Computed values

Task: estimate the rev-vdW-DF2 result for MeCp adsorbed on Ir(111) precovered with 5.6 CO per nm² (1.61 nm² surface supercell) (remark: this method missed its lab check on clean surfaces; the clean surface's cell may differ in width).
Answer: change in adsorption energy from the clean surface (positive if weaker) 0.34 eV

Task: estimate the r²SCAN+rVV10//rev-vdW-DF2 result for CHOH* on PhEt-covered Ru(0001) (1.3 PhEt nm⁻²) (1.59 nm² cell, PhEt: ethylbenzene) (remark: the same calculation in rev-vdW-DF2 missed its lab check on clean surfaces; an adsorbed state may be short-lived; the clean surface's cell may differ in width).
Answer: change in adsorption energy from the clean surface (positive if weaker) 0.26 eV